{"formula": "SnPtS3Se", "sg": "C2/m", "case": "neutral S-on-Se antisite, 48-atom cell, from the pure elements", "xc": "optB88-vdW", "remark": "doubtful: it includes the strain energy of another functional's geometry", "formation enthalpy [eV]": -0.22}
{"formula": "Sr2HfPtO6", "sg": "C2/m", "case": "neutral Sr vacancy defect, 30-site supercell, all Δμ = 0 relative to the elemental phases", "xc": "r2SCAN+D3(BJ)", "formation enthalpy [eV]": 8.52}
{"formula": "UFe2B6", "sg": "Immm", "case": "neutral B self-interstitial, 27-site supercell, all Δμ = 0 relative to the elemental phases", "xc": "PET-OMat-S (machine-learned potential)", "formation enthalpy [eV]": 3.37}
{"formula": "Mn2Al3Si2", "sg": "Cm", "case": "neutral Si self-interstitial, 35-site supercell, all Δμ = 0 relative to the elemental phases", "xc": "MACE-MPA-0 (machine-learned potential)", "remark": "doubtful: a label or description may not fit the structure that was computed", "formation enthalpy [eV]": 0.94}
{"formula": "RbK3Na2As2", "sg": "P3m1", "case": "neutral Na vacancy (site 1 of 2), 32-atom cell, from the pure elements", "xc": "DFT (r2SCAN)", "formation enthalpy [eV]": 1.30}
{"formula": "HfVS2Se2", "case": "neutral vanadium vacancy defect in a sheet, 36-site supercell, all Δμ = 0 relative to the elemental phases", "xc": "hybrid DFT (HSE06)", "remark": "doubtful: it includes the strain energy of another functional's geometry", "formation enthalpy [eV]": 6.19}
{"formula": "TlAsTe2", "sg": "R3m", "case": "neutral Cu interstitial, 28-site supercell, all Δμ = 0 relative to the elemental phases", "xc": "r2SCAN+SOC", "remark": "doubtful: it includes the strain energy of another functional's geometry", "formation enthalpy [eV]": 0.45}
{"formula": "ZnIr2Sn2", "sg": "P-3m1", "case": "neutral C interstitial, 30-atom cell, from the pure elements", "xc": "DFT (r2SCAN)", "remark": "doubtful", "formation enthalpy [eV]": 2.81}
{"formula": "Zr2GaN", "sg": "R3m", "case": "neutral N vacancy, 28-atom cell, from the pure elements", "xc": "PET-OMat-S (machine-learned potential)", "formation enthalpy [eV]": 4.20}
{"formula": "La3PdSn3Ge2", "sg": "P31m", "case": "neutral Pd-on-Ge antisite defect, 27-site supercell, all Δμ = 0 relative to the elemental phases", "xc": "hybrid DFT (HSE06)", "remark": "doubtful: it includes the strain energy of another functional's geometry", "formation enthalpy [eV]": -1.01}
{"formula": "ordered Y4Ge2.5Sn0.5", "sg": "I-4", "case": "neutral Sn-on-Ge antisite defect (site 1 of 2), 28-site supercell, all Δμ = 0 relative to the elemental phases", "xc": "DFT (LDA)", "remark": "doubtful: it includes the strain energy of another functional's geometry", "formation enthalpy [eV]": 0.13}
{"formula": "Nb2WAlC2", "sg": "P6_3mc", "case": "neutral W-on-Al antisite defect, 48-site supercell, all Δμ = 0 relative to the elemental phases", "xc": "r2SCAN+SOC", "formation enthalpy [eV]": 1.84}
{"formula": "Zr7C3N4", "sg": "C2/m", "case": "neutral Zr vacancy defect (site 1 of 4), 42-site supercell, all Δμ = 0 relative to the elemental phases", "xc": "DFT-PBEsol", "formation enthalpy [eV]": 6.52}
{"formula": "YRhAu2", "sg": "I4/mmm", "case": "neutral Y-on-Au antisite, 36-atom cell, from the pure elements", "xc": "DFT-PBEsol", "formation enthalpy [eV]": -0.07}
{"formula": "Ta2NbIn2S6", "sg": "C2", "case": "neutral S interstitial, 33-atom cell, from the pure elements", "xc": "vdW-DF2", "remark": "doubtful: it includes the strain energy of another functional's geometry", "formation enthalpy [eV]": 1.42}
{"formula": "Sc4PtIn3", "sg": "P4/mmm", "case": "neutral In-on-Pt antisite defect, 32-site supercell, all Δμ = 0 relative to the elemental phases", "xc": "DFT-PBEsol", "formation enthalpy [eV]": 1.77}